With LDA, we obtain for Cl2Cs2F3Zn (No. 65) a density of states within about 0.4 eV of the Fermi level of 0.344 states/eV per atom. With LDA, we obtain for a neutral Y vacancy (next to 1 Ag, 12 Ni and 3 Y) in Y3Ni8Ag (Cm) (36-atom cell) a density of states within about 0.4 eV of the Fermi level of 0.960 states/eV per atom. Calculations on a neutral Ni vacancy (12-fold site) in Ni5InP (P4/mmm) (28-atom cell) with PBEsol yield a density of states within about 0.4 eV of the Fermi level of 0.452 states/eV per atom. With r2SCAN, we obtain for CInZr6 (No. 148) a density of states within about 0.4 eV of the Fermi level of 0.881 states/eV per atom. With r2SCAN+D3(BJ)-ATM, we obtain for neutral Nb_Pt (next to 3 Nb and 9 Pt) in NbPt7 (No. 12) (cell size N_atoms = 32) a density of states within about 0.4 eV of the Fermi level of 0.679 states/eV per atom. Calculations on S2SbSc (No. 15) with HSE06 yield a density of states within about 0.4 eV of the Fermi level of 0.140 states/eV per atom. Calculations on PtSnTe4 (No. 2) with rev-vdW-DF2 yield a density of states within about 0.4 eV of the Fermi level of 0.337 states/eV per atom. Calculations on a vanadium-for-zirconium substitution in ordered Zr0.5Ti0.5Te2 (No. 10) (site fraction 1/4) with optB86b-vdW yield a density of states within about 0.4 eV of the Fermi level of 0.491 states/eV per atom, a spin polarisation near the Fermi level of 20.79 %, a net spin moment of the cell of 2.013 μB and a largest spin moment on one atom of 1.636 μB. With PBEsol, we obtain for Hf6N8NbZr (No. 5) a density of states within about 0.4 eV of the Fermi level of 0.301 states/eV per atom and an energy of mixing from Hf3NbN4 and Hf3ZrN4 in the C2/c structure of -0.975 meV/atom. Calculations on a neutral Ta-on-W antisite (next to 4 Ta, 1 V and 9 W) in TaVW4 (P4/mmm) (24-atom cell) with HISS yield a density of states within about 0.4 eV of the Fermi level of 0.497 states/eV per atom. Calculations on In2Mg5Sr (No. 71) with HSE06 yield a density of states within about 0.4 eV of the Fermi level of 0.328 states/eV per atom. Calculations on CoIn5 (No. 140) with HSE06 yield a density of states within about 0.4 eV of the Fermi level of 0.354 states/eV per atom. Calculations on BTa (No. 63) with HSE06 yield a density of states within about 0.4 eV of the Fermi level of 0.178 states/eV per atom. Calculations on Pt_Cu in AgCo9Cu2 (No. 12) (site fraction 1/8) with PBEsol yield a density of states within about 0.4 eV of the Fermi level of 1.180 states/eV per atom, a spin polarisation near the Fermi level of -73.15 %, a net spin moment of the cell of 61.19 μB and a largest spin moment on one atom of 1.777 μB. Calculations on Co2Fe6NiPt (No. 99) with optPBE-vdW yield a density of states within about 0.4 eV of the Fermi level of 0.932 states/eV per atom, a spin polarisation near the Fermi level of -44.78 % and a largest spin moment on one atom of 2.813 μB. Calculations on neutral V_Ti (7-fold site) in Sn4Ti5 (No. 193) (cell size N_atoms = 36) with r2SCAN+SOC yield a density of states within about 0.4 eV of the Fermi level of 0.779 states/eV per atom. With PBEsol, we obtain for Al6Co2Ni3Ru (No. 107) a density of states within about 0.4 eV of the Fermi level of 0.517 states/eV per atom and a largest spin moment on one atom of 0.000 μB. With LDA, we obtain for Te8V9 (No. 1) a density of states within about 0.4 eV of the Fermi level of 0.723 states/eV per atom. Calculations on a neutral H interstitial in Sr2Zn4GeSi3 (P-4m2) (30-atom cell) with BEEF-vdW yield a density of states within about 0.4 eV of the Fermi level of 0.194 states/eV per atom. With r2SCAN, we obtain for Ga_Si in Ba3Ge2Si2 (No. 71) (site fraction 1/10) a density of states within about 0.4 eV of the Fermi level of 0.492 states/eV per atom. Calculations on neutral V_Fe (14-fold site) in B5Fe12Si (No. 71) (cell size N_atoms = 36) with r2SCAN+rVV10 (remark: doubtful: the cells may differ in a second way, such as a distortion that only some of them made, so their differences needn't come from the stated change) yield a density of states within about 0.4 eV of the Fermi level of 0.539 states/eV per atom, a spin polarisation near the Fermi level of -36.05 %, a net spin moment of the cell of 52.58 μB and a largest spin moment on one atom of 2.818 μB. Calculations on P_Te in BiPd2Te3 (No. 164) (site fraction 1/18) with HSEsol yield a density of states within about 0.4 eV of the Fermi level of 0.381 states/eV per atom. With r2SCAN+SOC, we obtain for neutral C_i in BaPPd (No. 198) (cell size N_atoms = 24) a density of states within about 0.4 eV of the Fermi level of 0.422 states/eV per atom. Calculations on Sb_Nb in Ba3Nb2S7 (No. 139) (site fraction 1/4) with r2SCAN+SOC yield a density of states within about 0.4 eV of the Fermi level of 0.311 states/eV per atom. Calculations on a neutral Rh vacancy in BaRh2B2 (I4/mmm) (25-atom cell) with PBEsol yield a density of states within about 0.4 eV of the Fermi level of 0.368 states/eV per atom. Calculations on a neutral Ge vacancy (site 10 of 12) in SnGe6Si (Cm) (48-atom cell) with HSE06 yield a density of states within about 0.4 eV of the Fermi level of 0.107 states/eV per atom. With PBEsol, we obtain for Na_Ca (site 2 of 3) in ordered Sr0.5Ca2.5Mg2 (No. 123) (site fraction 1/20) a density of states within about 0.4 eV of the Fermi level of 0.955 states/eV per atom. With r2SCAN, we obtain for neutral Hf_i in HfNbNiSi2 (No. 12) (cell size N_atoms = 30) a density of states within about 0.4 eV of the Fermi level of 0.423 states/eV per atom. With PBEsol, we obtain for neutral V_B in Al3B2Ru4 (No. 123) (cell size N_atoms = 36) a density of states within about 0.4 eV of the Fermi level of 0.418 states/eV per atom. With HISS, we obtain for Ni_Cu in As2AuBa2Cu (No. 187) (site fraction 1/4) a density of states within about 0.4 eV of the Fermi level of 0.135 states/eV per atom. Calculations on GeSi3Sn2 (No. 156) with PBEsol yield a density of states within about 0.4 eV of the Fermi level of 0.194 states/eV per atom. With HSE06, we obtain for a neutral Ca-on-Ga antisite (8-fold site) in CaIrGa3 (I4mm) (25-atom cell) a density of states within about 0.4 eV of the Fermi level of 0.390 states/eV per atom.